Simulation summary

Compound  System  Theory  Remark  Change in formation energy at a hydrostatic volume change of -1.5% (charge 0) [meV]  Change in formation energy at a hydrostatic volume change of +1.5% (charge 0) [meV]  Change in formation energy at -2% biaxial strain in the (001) plane in the most favourable orientation (charge 0) [meV]  Change in formation energy at +2% biaxial strain in the (001) plane in the most favourable orientation (charge 0) [meV]  Change in formation energy at -1% strain under uniaxial stress along [110] in the most favourable orientation (charge 0) [meV]  Change in formation energy at +1% strain under uniaxial stress along [110] in the most favourable orientation (charge 0) [meV]
cubic Y2O3  Zr substitutional on Y (ZrY), in its lowest form at each charge  HSE  the supercell may bias an open shell's anisotropy; not checked against measurements  -69  67  -86  98  -31  8